{"formula": "beta-silicon nitride", "case": "native Si interstitial, charge +1, spin 1/2, about S6 symmetry, nucleus: N with 3 Si at 1.73 to 1.74 Å, 3.25 Å from the atom with the most spin, mean of 6 alike", "xc": "r2SCAN on HSE06 geometries", "remark": "in a test radical the isotropic part was over 25% off the all-electron value", "¹⁴N isotropic hyperfine coupling constant [MHz]": 2.93, "dipolar hyperfine coupling T of ¹⁴N (A∥ = A_iso + 2T) [MHz]": 0.83}